tetragonal lead titanate in P4mm, substitutional indium impurity at the titanium site / DD-RSH-CAM (remark: this method missed its lab check on levels) / ZPL energy for electron capture by the 0 charge state: 3.42 eV / reorganization energy for electron capture by the q = 0 defect: 0.89 eV / average vibrational quantum for electron capture by a centre of charge 0: 46 meV / Huang–Rhys factor (lower bound) for electron capture in the 0 charge state: 19.2 / classical NMP barrier (e⁻ capture, initial charge state 0): 1.80 eV / PL band maximum ħω_max for radiative capture of a CBM electron in charge state 0: 2.53 eV